Compound & Space group & Case & Functional & Remark & Common logarithm of the equilibrium Ar-to-host atom ratio in solid solution at 100 °C & Common logarithm of the equilibrium Ar-to-host atom ratio in solid solution at 400 °C & Common logarithm of the equilibrium Ar-to-host atom ratio in solid solution at 800 °C \\
\hline
WC & P-6m2 & interstitial Ar, Ar takes a site of C and pushes that atom out, under 1 bar of Ar, if no compound forms & r2SCAN & not checked against measurements; the small cell strains the interstitial, raising its energy & -231.3 & -131.2 & -84.7 \\
HfN & Fm$\bar{3}$m & Ar$_\text{i}$ center, Ar kicks one N atom off its site and occupies it, Ar pressure of 1 bar, assuming no compound formation & r2SCAN & not checked against measurements; the small cell strains the interstitial, raising its energy & -193.5 & -110.2 & -71.6 \\
Ir & Fm-3m & Ar trapped at a vacancy, vacancies in equilibrium, under 1 bar of Ar, if no compound forms & PBEsol on rescaled r2SCAN geometries & not checked against measurements & -118.0 & -68.3 & -45.3 \\
TiAlN$_2$ & I4$_1$/amd & Ar$_\text{i}$ center, Ar kicks one N atom off its site and occupies it, Ar pressure of 1 bar, assuming no compound formation & r2SCAN & not checked against measurements; the small cell strains the interstitial, raising its energy & -200.1 & -114.1 & -74.2 \\